DFT results

Calculations on orthorhombic CoFeMg in Imma, orthorhombic with r²SCAN yield an E_form of 0.05 eV per atom.

With r2SCAN+rVV10, we obtain for Fr2NaSbCl6 in Fm-3m an E_form of -1.85 eV per atom.

With r²SCAN, we obtain for Cs2ZrGe3O9 in P63/m an E_form of -2.33 eV per atom.

With r²SCAN, we obtain for monoclinic GaCs2H3P4O14 in P2_1/c, monoclinic an E_form of -2.17 eV per atom.